interstitial chlorine in amorphous indium gallium zinc oxide (In:Ga:Zn = 2:2:1), three-coordinate chloride site when q = -1, r(Ga–Cl) = 2.30 Å, r(In–Cl) = 2.64 and 2.80 Å, EC − EF = 0, ½Cl2 reference state by r2SCAN (remark: a learned potential made the glass; not checked against measurements; one site in one model) => formation energy in charge state -1 -0.99 eV
Al(C2H5)2(EtCp) adsorbed on Al-terminated RuAl(100) by rev-vdW-DF2 => nearest-neighbor distance from adsorbate Al to surface Al 2.52 angstrom, shortest adsorbate-to-substrate Al–Ru bond distance 2.73 angstrom, shortest adsorbate-to-substrate C–Al bond distance 2.12 angstrom, longest Al-C bond length in the adsorbate 2.38 angstrom, largest C-C bond length inside the adsorbate 1.59 angstrom